Within HSE, CrPt2Al4 (R-3m) is found to have an E_form of -0.97 eV/atom.
Cs2AlH4F (P4/mmm) was studied in SevenNet-0 (machine-learned potential), where its E_form equals -0.80 eV/atom.
Within optB88-vdW, WNi7 (Fm-3m) (remark: doubtful: it includes the strain energy of another functional's geometry) is found to have an E_form of 0.01 eV/atom.
Within rVV10, PbHg3STe3 (R3m) (remark: doubtful: it includes the strain energy of another functional's geometry) is found to have an E_form of -0.05 eV/atom.
Within SevenNet-0 (machine-learned potential), BaHgPb (P63/mmc) is found to have an E_form of -0.54 eV/atom.
Mo3VSe8 (Imm2) was studied in LDA (remark: doubtful: it includes the strain energy of another functional's geometry), where its E_form equals -0.69 eV/atom.
Within HSE, K2Ru4As3P (Amm2) is found to have an E_form of -0.57 eV/atom.
Within r²SCAN, Zr3Bi2Sn (Cmcm) is found to have an E_form of -0.44 eV/atom.
PdTe (Fm-3m) was studied in GGA-PBEsol, where its E_form equals -0.29 eV/atom. Measurements on PdTe (P63/mmc) find a formation enthalpy of -39 kJ/mol (298 K).
Within RPA@r²SCAN, ordered In0.5Al0.5S (R-3m) is found to have an E_form of -1.02 eV/atom.
Within GGA-PBEsol, CeNiSi (I4_1md) is found to have an E_form of -0.72 eV/atom.
Within SevenNet-l3i5 (machine-learned potential), Rb5CuBiSb (R3m) is found to have an E_form of -0.31 eV/atom.
AgNaIn2Te4 (I-42m) was studied in PET-OMat-S+D3(BJ) (machine-learned potential), where its E_form equals -0.33 eV/atom.
Within SevenNet-0 (machine-learned potential), PbSnMgSe3 (Imm2) is found to have an E_form of -0.72 eV/atom.
Within rev-vdW-DF2, ordered AlCl0.5Br2.5 (Pm) is found to have an E_form of -1.28 eV/atom.
Cu2SiSe3 (Cmc2_1) was studied in GGA-PBEsol, where its E_form equals -0.28 eV/atom.